Calculated properties

CdPbTe2 (R-3m), (11-20) facet, film thickness 4.4 Å by WC (remark: doubtful: it includes the strain energy of another functional's geometry) → specific surface energy 0.20 J/m2
C54 TiSi2, (001) facet, film thickness 4.3 Å by r2SCAN (remark: doubtful: it includes the strain energy of another functional's geometry) → specific surface energy 1.91 J/m2
ordered W0.5Mo0.5 (Pmmm), (001) facet, film thickness 6.7 Å by PBE (remark: doubtful: it includes the strain energy of another functional's geometry) → specific surface energy 3.12 J/m2
HfSiO4 (P63mc), (10-10) facet, film thickness 5.1 Å by PBEsol → specific surface energy 0.44 J/m2
TaCrO4 (Cmmm), (100) facet, film thickness 9.8 Å by PBE → specific surface energy 1.59 J/m2
delta′-NbN (P63/mmc), (10-10) surface, 10.3 Å film by PBE → specific surface energy 2.22 J/m2
ReW2 (Fmmm), (001) facet, film thickness 13.3 Å by SevenNet-l3i5 (machine-learned potential) → specific surface energy 3.23 J/m2
CrTiO4 (Cmmm), (100) facet, film thickness 9.6 Å by PET-OMat-S (machine-learned potential) → specific surface energy 0.75 J/m2
ordered Ga0.75Al0.25Sb (Cm), (010) facet, film thickness 10.8 Å by PBE+D4 (remark: doubtful: it includes the strain energy of another functional's geometry) → specific surface energy 0.71 J/m2
GeC5Si2 (Cm), (010) surface, 7.5 Å film by LDA (remark: doubtful: it includes the strain energy of another functional's geometry) → specific surface energy 2.64 J/m2
Ti2Ni2In (P42/mnm), (100) surface, 10.3 Å film by PET-OMAD-S (machine-learned potential) → specific surface energy 1.94 J/m2
WGeSi (I4mm), (100) facet, film thickness 4.9 Å by PET-OMat-S (machine-learned potential) → specific surface energy 1.99 J/m2